crystal & space group & system & method & remark & principal ⁶⁹Ga hyperfine value (smallest in size) [MHz] & principal ⁶⁹Ga hyperfine value (middle in size) [MHz] & principal ⁶⁹Ga hyperfine value (largest in size) [MHz] \\
\hline
wurtzite GaN & P63mc & Mn on Ga's site next to P on N's site, charge 0, spin 2, about C3v symmetry, nucleus: Ga with 4 N at 1.92 to 1.96 Å, 3.25 Å from the atom with the most spin, mean of 6 alike & HSE06 & the isotropic part lacks core polarization & 15.1 & 15.9 & 18.6 \\